DFT results

| crystal | space group | system | theory | remark | result |
|---|---|---|---|---|---|
| rutile tin(IV) oxide | P4<sub>2</sub>/mnm | tungsten atom occupying a tin lattice site, net spin 0 μB at charge +2 and 1 μB at charge +1 | DD-r2SCAN | such barriers missed their lab check, and real ones can be far lower | classical electron capture barrier at charge +2 from the configuration coordinate diagram 0.10 eV; E<sub>b</sub> (Marcus), electron capture, q = +2 0.10 eV; classical thermal barrier for hole capture from the 1D configuration-coordinate model, starting charge state +1 0.65 eV; Marcus barrier for valence-band hole capture by the +1 charge state 0.60 eV |
| OH-covered a-InGaZnO<sub>4</sub> with 6.9 OH nm⁻² | - | reaction O-In(NMe2)2* + H2O → O-In(NMe2)(OH)* + HNMe2 (co-reactant's ligand exchange; following O-H* + In(NMe2)3 → O-In(NMe2)2* + HNMe2; the grafted In is bonded to one O and one OH of the surface), 1.16 nm² cell | transition-state theory on r2SCAN+rVV10 | this method missed its lab check on barriers; a barrierless path may exist; one patch of a glass that a learned potential made; the products lie above the transition state | log k (base 10, s⁻¹) referenced to the adsorbed state, T = 100 °C 9.6; log k (base 10, s⁻¹) referenced to the adsorbed state, T = 200 °C 10.2; log k (base 10, s⁻¹) referenced to the adsorbed state, T = 300 °C 10.6; log k (base 10, s⁻¹) referenced to the adsorbed state, T = 400 °C 10.9 |
| β-Si3N4 | P63/m | Sb on N's site, on the N site with 3 Si neighbours at a mean 1.74 Å, net spin 0 μB at charge +2 and 1 μB at charge +1, in a metastable form at charge +2 | HISS | it has rearranged away from the named sites; one charge is never the lowest (negative U) | generalized coordinate change ΔQ, charge states +2/+1 2.70 amu^½ Å; largest atomic displacement between the +2 and +1 charge states 0.20 Å |
| reaction SiH<sub>3</sub>Br(g) + e⁻ → SiH<sub>2</sub>Br⁻(g) + H(g) | - | - | r2SCAN-D4//ωB97X-D3(BJ) | not checked against measurements | thermodynamic threshold energy at 0 K 1.83 eV |
| Si(100)-(2×1), with one H on each dimer atom | - | reacted CO2 (inserted into a surface Si-Si bond), coverage 0.85 per nm² | r2SCAN on r2SCAN+rVV10 geometries | other products may be lower | change in the vacuum energy level from the adsorbate-free to the adsorbate-covered surface 0.68 eV |
| CHC(ads) on CO-precovered Ru(0001) with a CO areal density of 7.9 × 10^14 cm⁻² | - | 1.02 nm² cell | r2SCAN+rVV10//rev-vdW-DF2 | the same calculation in rev-vdW-DF2 missed its lab check on clean surfaces | reaction energy of formation from gaseous CH<sub>4</sub> and gaseous H<sub>2</sub> 2.47 eV; change in adsorbate binding energy from the clean surface (positive = weakened, negative = strengthened) 0.48 eV |
| indium zinc oxide (amorphous, 2 In per 1 Zn) | - | Zn atom (neighbours O at 1.92, 1.97 and 2.07 Å; nearest metal Zn at 2.70 Å; 1.84 Å from the defect) at an O vacancy (charge +1; the missing O was bonded to 1 In and 2 Zn; nearest metals Zn at 1.8 Å, In at 2.1 Å, Zn at 2.5 Å, In at 3.5 Å and In at 3.5 Å) | DFT-r2SCAN | a learned potential made the glass; this form is never the stable one in HSE06 | s-projected atomic spin population (PAW sphere) 0.039 electrons; l = 1 projected spin population in the atom's PAW augmentation sphere 0.053 electrons; d-orbital spin population in the atom's PAW sphere 0.011 electrons |
| otherwise H-covered 4H-SiC(000-1) with bilayer steps | - | reaction SiH3CH3(g) → SiH2CH3* + H* (dissociative adsorption) at two neighbouring atoms of a step's edge (bare Si and bare Si), 2.62 nm² cell | ωB97M-V//r2SCAN+rVV10 | r2SCAN+rVV10 missed its lab check on barriers; a barrierless path may exist; a spin crossing wasn't calculated; a structure isn't fully relaxed; its electronic state is in doubt | apparent barrier referenced to separated reactants -0.18 eV |